- CaPdBi [Pnma]: r2SCAN+rVV10 shear elastic modulus 28 GPa, Young's modulus 74 GPa
- MgAlON [Pca2_1]: DFT (r2SCAN) calculated electronic band gap 3.57 eV
- FeTi2O5 [Cmcm]: Boltzmann equation in r2SCAN+U off-diagonal share of the phonon thermal conductivity at 300 K in an r2SCAN+U BTE calculation 8.00 %, mean relative phonon linewidth at 300 K (BTE, r2SCAN+U) 3.10 %
- Sr3Au4Sn4 [Immm]: DFT (r2SCAN) shear elastic modulus 22 GPa, Young's modulus 57 GPa